DFT results

formula; symmetry; case; functional; remark; result
Ru(0001) surface with a 1/4 ML p(2×2) oxygen adlayer in hcp hollow sites; -; F atom (bonded to 2 Ru of the surface) of reacted hexafluorobutadiene (split into F (on Ru) and C4F5 (on O and Ru)), coverage 0.99 per nm²; RPBE ΔSCF on r²SCAN+rVV10 geometries; "not checked against measurements; other products may be lower"; E_B(F 1s) plus adsorbate-free surface work function, minus E_B of F bonded to C in gaseous C₄F₆ (F–C 1.31 Å) -6.66 eV
hydroxylated wurtzite ZnO(0001) (5.6 bridging OH/nm²); -; F atom (bonded to Zn of the surface) of reacted ClF3 (split into ClF2 (on O and Zn) and F (on Zn)), coverage 0.92 per nm²; PBEsol ΔSCF on r²SCAN+rVV10 geometries; "not checked against measurements; the slab has an unscreened polarization field; other products may be lower"; F 1s CLS relative to gas-phase ClF₃ (F bonded to Cl, averaged over 3 atoms) -6.41 eV
clean TiN(100) surface; -; F atom (bonded to C, and to Ti of the surface) of intact adsorbed CH3F, coverage 0.86 per nm²; r²SCAN ΔSCF on r²SCAN+rVV10 geometries; not checked against measurements; "F 1s binding energy shift relative to F bonded to C in gas-phase CH₃F (work function of the adsorbate-free surface added) -2.08 eV; F 1s BE shift, initial-state part (adsorbate-free surface WF added, reference: F bonded to C in gas-phase CH₃F) 1.27 eV; F 1s BE shift due to final-state effects, referenced to F bound to C in CH₃F vapor (WF of the adsorbate-free surface added to the BE) -3.35 eV"
clean CoSi₂(111) surface with Si–Co–Si trilayer termination; -; "F atom (bonded to C; one of 6 alike) of intact adsorbed hexafluoroacetylacetone (enol), coverage 0.91 per nm²"; r²SCAN ΔSCF on r²SCAN+rVV10 geometries; not checked against measurements; "core-level F 1s binding-energy shift (relative to F bonded to C in gaseous Hhfac, a mean over 6 such atoms, after adding the adsorbate-free surface's work function) -2.10 eV; initial-state part of the F 1s shift (relative to F bonded to C in gaseous Hhfac, a mean over 6 such atoms, after adding the adsorbate-free surface's work function) -0.24 eV; final-state (screening) part of the F 1s shift (relative to F bonded to C in gaseous Hhfac, a mean over 6 such atoms, after adding the adsorbate-free surface's work function) -1.86 eV"
hydroxylated α-Al₂O₃(0001) (15.3 bridging OH/nm²); -; "F atom (bonded to Br; accepting 2 H bonds from O; one of 3 alike) of intact adsorbed BrF3, coverage 0.73 per nm²"; HSE06 ΔSCF on r²SCAN+rVV10 geometries; "not checked against measurements; less sure, as electrons probably drifted into a level that the hole pulls down"; F 1s CLS relative to gas-phase BrF₃ (F bonded to Br, averaged over 3 atoms) -3.39 eV
Si(100)-(2×1), with one OH and one H on each dimer, and every OH on the same side of the row; -; "F atom (bonded to Si; one of 2 alike) of intact adsorbed SiF2, coverage 0.85 per nm²"; r²SCAN ΔSCF on r²SCAN+rVV10 geometries; "not checked against measurements; the surface is metastable, as it has a lower form; at best metastable, as a reacted form is lower"; "chemical shift ΔE_b of the fluorine 1s binding energy relative to fluorine bonded to silicon in SiF₂ vapour -3.37 eV; initial-state contribution to the F 1s core-level shift relative to F bonded to Si in gas-phase SiF₂ -1.26 eV; final-state term of ΔBE(F 1s) vs. gas-phase SiF₂ (reference F bonded to Si) -2.11 eV"
clean m-HfO₂(-111); -; "F atom (bonded to N; one of 3 alike) of intact adsorbed NF3, coverage 0.76 per nm²"; r²SCAN ΔSCF on r²SCAN+rVV10 geometries; "not checked against measurements; at best metastable, as a reacted form is lower; less sure, as electrons probably drifted into a level that the hole pulls down"; "chemical shift ΔE_b of the fluorine 1s binding energy relative to fluorine bonded to nitrogen in NF₃ vapour -1.02 eV; final-state term of ΔBE(F 1s) vs. gas-phase NF₃ (reference F bonded to N) -1.78 eV"
wurtzite GaN; P6₃mc; (F_N–Sc_Ga) defect complex, charge 0, atom: F with 2 Ga at 1.92 to 2.13 Å and 1 Sc at 2.05 Å, part of the defect; PBEsol ΔSCF on r²SCAN geometries; such values missed their lab check, which had only other elements; F 1s binding energy minus that of fluorine substituting for nitrogen in charge state +2 -1.54 eV
clean m-ZrO₂(-111); -; "F atom (in CF; bonded to C) of reacted CF2 (split into CF (on O and Zr) and F (on Zr)), coverage 0.75 per nm²"; PBEsol ΔSCF on r²SCAN+rVV10 geometries; "not checked against measurements; other products may be lower"; chemical shift ΔE_b of the fluorine 1s binding energy relative to fluorine bonded to carbon in CF₂ vapour -3.53 eV
AlN(0001), with NH2 on three in four of the top Al atoms and NH3 on the rest; -; "F atom (in HF; bonded to H; accepting 2 H bonds from N, donating an H bond to N) of reacted ClF3 (split into ClF2 (with no bond to the surface) and F (on H)), coverage 1.00 per nm²"; HSE06 ΔSCF on r²SCAN+rVV10 geometries; "not checked against measurements; the slab has an unscreened polarization field; other products may be lower"; F 1s CLS relative to gas-phase ClF₃ (F bonded to Cl, averaged over 3 atoms) -5.77 eV
tetragonal GeO₂; -; (F_O–Si_Ge) defect complex, charge +1, atom: F with 2 Ge at 2.01 Å, 1 Si at 2.10 Å and 5 O at 2.42 to 2.58 Å, part of the defect; PBEsol ΔSCF on r²SCAN geometries; such values missed their lab check, which had only other elements; F 1s binding energy minus that of fluorine substituting for oxygen in charge state +1 -0.14 eV
ZrSiO4; I41/amd; F on O's site next to interstitial H, charge 0, atom: F with 1 Si at 2.12 Å, 2 Zr at 2.19 to 2.25 Å and 7 O at 2.37 to 2.74 Å, part of the defect; HSE06 ΔSCF on r²SCAN geometries; such values missed their lab check, which had only other elements; F 1s binding energy minus that of fluorine substituting for oxygen in charge state +1 -3.16 eV
Mo(110) (clean surface); -; "F atom (bonded to C, and to Mo of the surface; F-C 1.45 Å, F-surface Mo 2.34 Å; one of 2 alike) of intact adsorbed hexafluorobutadiene, coverage 0.89 per nm²"; r²SCAN ΔSCF on r²SCAN+rVV10 geometries; "not checked against measurements; at best metastable, as a reacted form is lower"; "E_B(F 1s) plus adsorbate-free surface work function, minus E_B of F bonded to C in gaseous C₄F₆ (F–C 1.31 Å) -4.28 eV; initial-state part of the F 1s shift (relative to F bonded to C in gaseous C4F6, F-C 1.31 Å, after adding the adsorbate-free surface's work function) -0.75 eV; final-state (screening) part of the F 1s shift (relative to F bonded to C in gaseous C4F6, F-C 1.31 Å, after adding the adsorbate-free surface's work function) -3.53 eV"
wurtzite BeO; -; F_O center, charge -1, atom: F with 3 Be at 1.49 to 1.77 Å, part of the defect; HSE06 ΔSCF on r²SCAN geometries; such values missed their lab check, which had only other elements; F 1s binding energy minus that of fluorine substituting for oxygen in charge state +1 -3.35 eV
Al(111) (clean surface); -; "F atom (bonded to Al of the surface; one of 2 alike) of reacted NF3 (split into N (on Al) and 3 × F (on Al)), coverage 0.91 per nm²"; RPBE ΔSCF on r²SCAN+rVV10 geometries; "not checked against measurements; other products may be lower"; F 1s binding energy shift relative to F bonded to N in gas-phase NF₃ (work function of the adsorbate-free surface added) -6.35 eV